Crystal  Symmetry  System  Method  Remark  Result
RuAl  Pm-3m  free-standing 0.78 nm thick (111) film, 9 atomic layers, both faces Al-terminated, 300 K, current along [10-1], by projection on atomic spheres  r²SCAN  -  fraction of the ballistic conductance carried by layer 1 from the top (Al) 2.9 %; fraction of the ballistic conductance carried by layer 2 from the top (Ru) 30.6 %; fraction of the ballistic conductance carried by layer 3 from the top (Al) 1.0 %; fraction of the ballistic conductance carried by layer 4 from the top (Ru) 15.2 %; fraction of the ballistic conductance carried by layer 5 from the top (Al) 0.7 %
Ru  P63/mmc  free-standing 1.15 nm diameter [10-10] nanowire, 36 atoms per repeat, 300 K, current along the wire, by projection on atomic spheres  r²SCAN  magnetic here, unlike the bulk, perhaps spuriously; functionals differ widely on its moments  ballistic conductance fraction at undercoordinated sites 74.0 %
aluminum  Fm-3m  freestanding [111]-oriented nanowire, 0.95 nm in diameter,, 31 atoms per repeat, 300 K, current along the wire, by projection on atomic spheres  r²SCAN  -  ballistic conductance fraction at undercoordinated sites 77.0 %
NiAl  Pm-3m  free-standing 1.71 nm diameter [100] nanowire, 56 atoms per repeat, as Al28Ni28, 300 K, current along the wire, by projection on atomic spheres  r²SCAN  -  ballistic conductance fraction at undercoordinated sites 54.0 %